Q: What does LDA give for Al3NiRh in P3m1?
A: The mean atomic volume is 14.1 Å³/atom.

Q: What does HSE12s give for Pt₁₄NbTi in P-1?
A: The computed energy band gap is 0.00 eV.

Task: estimate the AM05 result for AlCd₂CuTe₄ in I-42m.
Answer: E_form -0.25 eV per atom

Q: What does HISS give for Hg₄FeHf in F-43m?
A: The maximum spin magnetic moment on a single atom is 3.266 μB.

Q: What does optB88-vdW+U give for C₅H₁₂Cl₂N₄OZn in P-1 (remark: doubtful)?
A: The directionally averaged hole effective mass (harmonic mean) is 4.620 m_0.

Task: estimate the PET-OMat-S (machine-learned potential) result for Ti2V2Si4As3P in I4mm.
Answer: G_VRH 96.01 GPa, VRH-averaged elastic modulus E 234.4 GPa, C11 309.3 GPa, C12 42.54 GPa, C13 74.60 GPa and C33 258.0 GPa

Task: estimate the MACE-MPA-0 (machine-learned potential) result for Ca3SO6 in R-3.
Answer: bulk modulus K 128 GPa

Q: What does MACE-MPA-0 (machine-learned potential) give for ZnNi₂RuSc₄ in R-3m?
A: The G_VRH is 46.60 GPa, the VRH-averaged elastic modulus E is 121.1 GPa, the C11 is 160.4 GPa, the C12 is 75.65 GPa, the C13 is 67.76 GPa and the C33 is 162.1 GPa.

Task: estimate the r2SCAN result for CuW₂Ta in Fm-3m (remark: doubtful).
Answer: electronic density of states near the Fermi level (within about 0.2 eV) 0.729 states/eV per atom

Q: What does PET-MAD-S 1.6 (machine-learned potential) give for ordered Ga₀.₈₇₅Al₀.₁₂₅P₀.₂₅Sb₀.₇₅ in R3m?
A: The E_form is -0.26 eV per atom.

Task: estimate the LAK result for TaCrSr₂O₆ in P4/mcc (remark: not the ground state).
Answer: net magnetization 0.30 μB per atom

Q: What does SevenNet-l3i5 (machine-learned potential) give for IrW₅ in Cmmm?
A: The lowest ω_opt(Γ) (< 0 if imaginary) is 50.68 1/cm.